Calculated properties

We ran hybrid DFT (HSE06) on a boron atom occupying a silicon lattice site next to a magnesium atom occupying a silicon lattice site in alpha-quartz silica (#154) (minimum-energy configuration at every charge state) (remark: energies and stresses disagree on it; not checked against measurements) and found that its relaxation volume ΔV$_{rel}$ of the -2 charge state, Fermi energy at the valence band edge is 5.5 Å3 and its ΔV$_{rel}$ (q = -2, E$_{F}$ = E$_{C}$) is -28.2 Å3.
When a single interstitial W atom in a-In$_{2}$O$_{3}$ (in charge state +6, mean value across supercells) is calculated with DFT (r2SCAN) (remark: a learned potential made the glass; a saddle is unconfirmed), the Bader charge of W at the highest-energy point of the migration path is 2.96 e, the total magnetic moment at the transition state of migration is 0.0 μ_B, the distance between W and the closest neighboring atom in the activated state of migration is 1.83 Å and the elastic strain energy of the glass network at the migration transition state is 14.80 eV.
When interstitial Mg in rhombohedral BaTiO3 (R3m) is calculated with DFT (r2SCAN), the Bader charge of the Mg atom in charge state +2 is 1.71 e.
We ran r²SCAN ΔSCF on r²SCAN+rVV10 geometries on a Si atom (in SiH2; bonded to 2 H, and to Cl and Si of the surface) of reacted SiH2 (turned into ClH2Si (with Cl from the slab, on Si)) on Cl-terminated Si(100)-(2×1) (one Cl per dimer atom) (adsorbed at a surface density of 0.85 × 10¹⁴ per cm²) (remark: not checked against measurements; other products may be lower) and found that its XPS chemical shift of Si 2p3/2 vs. Si bonded to 2 H in SiH$_{2}$(g) is -2.12 eV, its ΔBE_initial(Si 2p3/2) vs. Si bonded to 2 H in SiH$_{2}$(g) is 0.86 eV and its screening term in ΔE$_{B}$(Si 2p3/2) relative to Si bound to 2 H in SiH$_{2}$(g) is -2.98 eV.
We ran r²SCAN with half a core hole on an O atom (neighbours In at 2.09 Å (which has 6 O), In at 2.16 Å (5 O), In at 2.19 Å (5 O), In at 2.26 Å (6 O)) in amorphous In$_{2}$O$_{3}$ (quenched structure 7, no defects, broadening of 1 eV, energy axis shifted so the ZnO peak matches experiment) (remark: such values missed their lab check; a learned potential made the glass) and found that its E$_{onset}$ (O K-edge, σ = 0.25 Mb) is 531.54 eV, its intensity-weighted mean energy of the O K-edge absorption (528–548 eV) is 538.66 eV, its O K-edge XANES peak energy (peak 1 of 3) is 533.5 eV, its energy of the 2nd of 3 peaks in the O K-edge XANES is 537.8 eV and its E$_{peak}$ (O K-edge absorption, peak 3 of 3) is 540.1 eV.
When the reaction Co(Me-amd)2* → Co(CH3NC(CH2)NCH3)(Me-amd)* + H* on Si-terminated CoSi2(111) precovered with 2.0 Me-amd per nm² (1.49 nm² cell, Me-amd: N,N'-dimethylacetamidinate) is calculated with harmonic transition-state theory on r²SCAN+rVV10//rev-vdW-DF2 (remark: the same calculation in rev-vdW-DF2 missed its lab check on clean surfaces' barriers; the layer rearranges into a higher form than its reference, and a lower one may exist; may be too fast, as any rise to the separated fragments isn't counted; may be bound too weakly, as this method favours another spin), the log10(k$_{f}$/s⁻¹) at 200 °C is 9.5, the log10(k$_{f}$/s⁻¹) at 300 °C is 10.1, the log10(k$_{f}$/s⁻¹) at 400 °C is 10.6 and the log10(reaction probability per collision from the gas) at 300 °C, site blocking by the layer ignored is 0.0.
We ran r²SCAN with HSE06 band edges on a gold atom occupying a hafnium lattice site in HZO (#4) (ordered phase of the alloy) (remark: such peaks were too low in GaN) and found that its emission maximum assuming radiative hole capture by a center of charge -2 is 1.97 eV.
We ran HSE06 on r²SCAN geometries on a Ga atom (bonded to 4 O; to 5 O without the defect; 3.89 Å from the defect) at an O vacancy (charge +2; the missing O was bonded to 2 Ga and 1 Zn; nearest metals Ga at 2.1 Å, Ga at 2.5 Å, Zn at 2.6 Å, Ga at 2.9 Å and Ga at 3.3 Å) in a-Ga-Zn-O (cation ratio Ga:Zn = 5:1) (remark: such values missed their lab check; a learned potential made the glass; includes a lasting rearrangement of the glass) and found that its quadrupole interaction constant C_Q of the ⁷¹Ga nucleus is -20.1 MHz.
We ran r²SCAN+rVV10//rev-vdW-DF2 on the reaction CF3C(O)CC(CF3)O* → CF2C(O)CC(CF3)O* + F* on Al/Cu-terminated η2-CuAl(001) (axes b < c < a) (remark: the same calculation in rev-vdW-DF2 missed its lab check) and found that its activation energy from the adsorbed reactant is 0.21 eV.
When the gas-phase reaction of Mo(N(CH$_{3}$)$_{2}$)4 with SiH$_{2}$Cl$_{2}$ to form Mo(N(CH$_{3}$)$_{2}$)3(SiHCl$_{2}$) and HN(CH$_{3}$)$_{2}$ is calculated with PBE0-D3(BJ)//ωB97X-D3(BJ) (remark: not checked against measurements; part of the path wasn't followed, so the barrier may be higher), the TS enthalpy at 298 K relative to separated reactants (singlet pathway, step 1 of 2) is 59.7 kJ/mol.
We ran harmonic transition-state theory on RPBE//rev-vdW-DF2 on the reaction AlH(Me-amd)* → AlH* + Me-amd* on Al-terminated NiAl(100) (Me-amd: N,N'-dimethylacetamidinate) and found that its log10(k$_{f}$/s⁻¹) at 200 °C is 8.9, its log10(k$_{f}$/s⁻¹) at 300 °C is 9.8, its log10(k$_{f}$/s⁻¹) at 400 °C is 10.5 and its log₁₀(k_−1/s⁻¹), reverse step, per site with θ = 1 for each reacting adsorbate, T = 300 °C is 5.3.
When an extra Co atom in amorphous SnO2 (charge +3, mean over cells' lowest sites) is calculated with DFT (r2SCAN) (remark: this method missed its lab check; a learned potential made the glass), the NN distance around Co is 1.84 Å.